Formula; Case; Theory; Remark; Result
gas-phase conversion of TaF5 to Ta(SiCl3)F4 via silylation by Si2Cl6 with release of SiCl3F; -; ωB97M-V//ωB97X-D3(BJ); not checked against measurements; "enthalpy of reaction at 298 K 31.4 kJ/mol; molar Gibbs energy change on reaction at 100 °C and a pressure of 1 bar 24.6 kJ/mol; molar Gibbs energy change on reaction at 200 °C and a pressure of 1 bar 22.7 kJ/mol; molar Gibbs energy change on reaction at 300 °C and a pressure of 1 bar 20.6 kJ/mol; molar Gibbs energy change on reaction at 400 °C and a pressure of 1 bar 18.6 kJ/mol"
vapor-phase conversion of PtCl2(CO)2 into Pt(C2H5)Cl2I(CO)2 via CH3CH2I oxidative addition; -; PW6B95-D3(BJ)//ωB97X-D3(BJ); the same calculation in ωB97M-V missed its lab check on transition metals' reaction enthalpies; enthalpy of reaction at 298 K 56.3 kJ/mol
MoOF4 + CH3OH → MoO(CH3O)F3 + HF (gas-phase protonolysis); -; CCSD(T)//ωB97X-D3(BJ); the same calculation in ωB97M-V missed its lab check on transition metals' reaction enthalpies; enthalpy of reaction at 298 K -14.8 kJ/mol
gas-phase reaction CH2CHCHO → CH2CH + HCO; -; r2SCAN-D4//PBE0-D3(BJ); not checked against measurements; reaction enthalpy at 298 K 382.7 kJ/mol
gas-phase reaction Ti(nBu)(NMe2)3 → TiH(NMe2)3 + C4H8; C4H8: 1-butene; CCSD(T)//PBE0-D3(BJ); not checked against measurements; reaction enthalpy at 298 K 114.2 kJ/mol
the gas-phase reaction Al(N(CH3)2)(C2H5)2 → Al(C2H5)2 + N(CH3)2; -; rev-vdW-DF2//PBE0-D3(BJ); not checked against measurements; reaction enthalpy at 298 K 370.2 kJ/mol
the gas-phase reaction SeH(NHtBu) → Se + tBuNH2; -; PBE0-D3(BJ); not checked against measurements; "reaction enthalpy at 298 K 123.5 kJ/mol; reaction entropy change at 298 K, 1 bar 125 J/(mol K)"
the gas-phase reaction Al(CH3CH(CH2)CH3)2Cp → AlCp + CH3CH(CH3)CH2CH2CH(CH3)CH3; -; optB88-vdW//PBE0-D3(BJ); not checked against measurements; reaction enthalpy at 298 K 26.2 kJ/mol
gas-phase reaction AlH2(CH3) → AlH2 + CH3; -; PBE0-D3(BJ); not checked against measurements; "reaction enthalpy at 298 K 331.4 kJ/mol; ΔS at 298 K and 1 bar 134 J/(mol K)"
the gas-phase reaction HfCp(NMe2)3 + NH3 → HfCp(NH2)(NMe2)2 + HNMe2; -; ωB97M(2)//PBE0-D3(BJ); not checked against measurements; reaction enthalpy at 298 K 2.4 kJ/mol
the gas-phase ligand exchange Ir(CH2CHCH2)(CO)3 + AlCl3 → IrCl(CO)3 + Al(CH2CHCH2)Cl2; -; PBE0-D3(BJ)//ωB97X-D3(BJ); not checked against measurements; enthalpy of reaction at 298 K 79.3 kJ/mol
BBr3 + Zn(C2H5)2 → BBr2CH2CH3 + Zn(C2H5)Br (gas-phase ligand exchange); -; CCSD(T)//ωB97X-D3(BJ); not checked against measurements; enthalpy of reaction at 298 K -133.8 kJ/mol
gas-phase reaction Pd(hfac)2 + H2O → Pd(OH)(hfac) + Hhfac; hfac: hexafluoroacetylacetonato; PBE0-D3(BJ); not checked against measurements; "reaction enthalpy at 298 K 182.0 kJ/mol; reaction entropy change at 298 K, 1 bar 78 J/(mol K)"
gas-phase reaction AsH2(OiPr) → AsH + iPrOH; -; ωB97M(2)//PBE0-D3(BJ); not checked against measurements; reaction enthalpy at 298 K 139.1 kJ/mol
the gas-phase reaction TaBr5 → TaBr4 + Br; -; rev-vdW-DF2//PBE0-D3(BJ); not checked against measurements; reaction enthalpy at 298 K 297.5 kJ/mol
gas-phase reaction Ta(NMe2)5 + H2 → TaH(NMe2)4 + HNMe2; -; r2SCAN-D4//PBE0-D3(BJ); not checked against measurements; reaction enthalpy at 298 K 59.8 kJ/mol